HSE12 gives HfNb5Pd2 (space group Immm) (remark: doubtful: the cell and its end members may not have kept one structure) an energy of mixing from Nb3Pd and Hf3Pd in the Cmmm structure of 108.8 meV/atom.